DFT results

Calculations on amorphous Al₂O₃-SiO₂ (molar ratio 44.9:55.1) with r²SCAN with HSE06's shift (remark: a learned potential made the glass) yield a calculated Tauc gap of 6.158 eV and a refractive index at 633 nm of 1.584.
With r²SCAN+rVV10, we obtain for amorphous Ta₂O₅-Nb₂O₅-ZrO₂-La₂O₃ (molar ratio 59.5:16.2:19.8:4.5) (remark: a learned potential made the glass) a density of 6.80 g/cm³.
With r²SCAN with HSE06's shift, we obtain for amorphous Si38Ge23Se39 (remark: a learned potential made the glass) a refractive index at 1550 nm of 3.055.
Calculations on amorphous Ga₂O₃-In₂O₃-SnO₂ (27.5 mol% Ga₂O₃ and 25.2 mol% In₂O₃, balance SnO₂) with r²SCAN+rVV10 (remark: a learned potential made the glass) yield an electronic dielectric constant of 4.11 and a static dielectric constant of 14.4.
Calculations on amorphous B₁₀N₁₁Si₇₉ (2.330 g/cm3) with r²SCAN+rVV10 (remark: a learned potential made the glass) yield a pressure of -1.0 GPa.
With DFT-HSE06, we obtain for the Ag_Hf defect in amorphous Hf₁₆.₆₇O₆₆.₆₇Si₁₆.₆₇ (remark: this method missed its lab check; a learned potential made the glass; only 3 of 6 sites gave a value) a standard deviation over sites of the vertical level above valence band (charge -1 to 0) of 0.33 eV.
With DFT-HSE06, we obtain for the Caᵢ defect in amorphous N₄₀O₂₀Si₄₀ (arithmetic mean over sites) (remark: this method failed its lab check in oxides; a learned potential made the glass; the carrier often lies away from the defect) a transition level above valence band (+2/+1) of 2.65 eV, a transition level below conduction band (+2/+1) of 2.04 eV, a transition level above valence band (+1/0) of 2.81 eV, a transition level below conduction band (+1/0) of 1.88 eV, a transition level above valence band (+2/0) of 2.73 eV and a transition level below conduction band (+2/0) of 1.96 eV.
With r²SCAN+rVV10, we obtain for amorphous Se₉₂P₈ (remark: a learned potential made the glass) a harmonic heat capacity (100 K) of 0.233 J/(g K), a harmonic heat capacity (150 K) of 0.274 J/(g K), a harmonic heat capacity (200 K) of 0.295 J/(g K), a harmonic heat capacity (250 K) of 0.307 J/(g K), a harmonic heat capacity (300 K) of 0.314 J/(g K) and a harmonic heat capacity (400 K) of 0.321 J/(g K).